Simulation summary

Calculations on ZnCo2O4 in Fd-3m with r2SCAN+U yield a crystallographic density D_x of 6.25 g/cm³ and a signed distance to the hull of all other phases (positive above) of -47 meV atom⁻¹. With r2SCAN meta-GGA, we obtain for Al4LaSi3 in P-3m1 a crystallographic density D_x of 3.25 g/cm³, a signed distance to the hull of all other phases (positive above) of 83 meV atom⁻¹, a cohesive energy E_c of 4.24 eV/atom and a DOS at the Fermi level of 0.22 per eV per atom. With r2SCAN meta-GGA, we obtain for the (110) surface plane of BeCaO2 in I-42d an ionisation energy of 4.69 eV. Calculations on Ca3Ti3Cu4 in Pmmn with r2SCAN meta-GGA yield a mean atomic volume of 20.9 Å3/atom.